{"formula": "m-hafnium(IV) oxide", "case": "V_O-In_Hf pair, charge +2, spin 1/2, on the O site with 3 Hf at a mean 2.08 Å, about C1 symmetry, nucleus: O with 2 Hf at 2.03 to 2.16 Å and 1 In at 2.12 Å, 2.67 Å from the atom with the most spin", "xc": "DD-PBE0 on HSE06 geometries", "¹⁷O A_iso [MHz]": -10.3, "anisotropic ¹⁷O hyperfine coupling constant b (A∥ = a + 2b) [MHz]": -11.4, "C_Q(¹⁷O) [MHz]": -3.11, "spin density integrated over the atom's Voronoi cell [electrons]": 0.063}